According to MACE-MPA-0 (machine-learned potential), monoclinic La<sub>3</sub>YNi<sub>4</sub> (Cm, monoclinic) has a bulk modulus K of 56 GPa.

According to DFT (r2SCAN), monoclinic In<sub>3</sub>AlP<sub>3</sub>As (Cm, monoclinic) has an average volume per atom of 24.9 Å3/atom.

According to vdW-DF-cx, GaAlNP (P3m1) (at 3 GPa) has an average volume per atom of 15.1 Å3/atom.

At the DSH level, triclinic AuInTe<sub>2</sub> (P1, triclinic) (-0.8% biaxial strain in the (001) plane) shows a calculated E<sub>g</sub> of 1.65 eV.

At the DFT (r2SCAN) level, monoclinic SnPbGe<sub>3</sub>Si<sub>3</sub> (Pm, monoclinic) (+2% biaxial strain in the (001) plane, other dimensions held) shows a lowest ω<sub>opt</sub>(Γ) (< 0 if imaginary) of 46.25 1/cm.

According to evGW0@r2SCAN, CoBr3 (C2/m) has a calculated E<sub>g</sub> of 2.70 eV.

At the DFT (PBEsol) level, Ru3Ge2 (P-3m1) shows a ρ<sub>calc</sub> of 10.05 g/cm3, a mean NN distance of 2.469 Å, a lattice constant a of 4.085 Å, a cell length c of 5.130 Å and a first-shell ⟨d⟩ at the Ru site of 2.729 Å.

At the RS-DDH level, tetragonal K<sub>2</sub>MgGeSe<sub>4</sub> (I-42m, tetragonal) (+3.6% biaxial strain in the (110) plane, other dimensions held) shows a calculated E<sub>g</sub> of 3.45 eV.